DFT results

* an O dangling bond (backed by three Hf) near the interface of amorphous HfO2 on monolayer MoS2, 2.0 Å into the amorphous HfO2 from interface 1: HSE06+D3(BJ) (remark: one site in one model; the glass itself may hold the carrier; the carrier is trapped on other atoms nearby; this method missed its lab check) transition level above valence band of monolayer MoS2 (0/-1) 0.31 eV